AsCaYb (I4/mmm) by r2SCAN+rVV10 -> formation energy per atom -1.09 eV atom⁻¹
CdNa₂Se₂ (Ibam) by HSE06 -> calculated Eg^dir 2.21 eV, crystallographic density Dx 3.93 g/cc, E_compound − E_competing phases 17 meV atom⁻¹
F₈TiV (P4/mmm) by r2SCAN+U -> maximum atomic magnetic moment μ_max 0.76 Bohr magnetons, saturation magnetization 0.00 T, energy change from FM to the most stable non-FM ordering -27.7 meV per magnetic atom
T′-Nd2CuO4 (I4/mmm) by PBE -> formation energy per atom -2.54 eV atom⁻¹
KLaSe₄Si (P2₁) by r2SCAN+rVV10 -> formation energy per atom -1.50 eV atom⁻¹
LaPS₄Th₂ (Pnma) by r2SCAN+rVV10 -> magnetic moment 0.00 Bohr magnetons per atom
ClO₂W (Imm2) by r2SCAN -> mean atomic volume 18.2 Å^3/atom
Hf₅S₈Sn₂Te₄ (C2/m) by r2SCAN+rVV10 -> mean atomic volume 26.8 Å^3/atom